1. monoclinic K5BrO6 [C2/m]: DFT-r2SCAN electron effective mass at 11° from the normal to the ab plane 0.57 m_e, conduction-band effective mass along b 0.72 m_e, effective electron mass at 11° to the a direction 0.74 m_e
2. triclinic Bi2Cu5B4O14 [P-1]: DFT-r2SCAN me* (13° from a*) 11 m_e, electron effective mass at 29° from the normal to the ab plane 14 m_e, electron effective mass at 32° from the b axis 34 m_e
3. monoclinic SrAlH4I [C2/m]: DFT-r2SCAN electron effective mass at 15° from the normal to the ab plane 0.51 m_e, conduction-band effective mass along b 0.52 m_e, effective electron mass at 15° to the a direction 1.6 m_e
4. tetragonal Ba5Sb3F [I4/mcm]: r2SCAN+rVV10 ab-plane effective electron mass 0.31 m_e, conduction-band effective mass along c 0.77 m_e